DFT results

Rb₄SeTe (space group R-3m), under biaxial strain of -1.2% in the (11-20) plane
functional: vdW-DF3-opt1
energy relative to the unstrained cell: 0.946 meV/atom
mean in-plane stress, positive in tension: -0.276 GPa

Al4SiGe3P4 (space group Cm), -2% biaxial strain in the (001) plane
functional: r2SCAN meta-GGA
energy relative to the unstrained cell: 10.17 meV/atom
mean in-plane stress, positive in tension: -3.938 GPa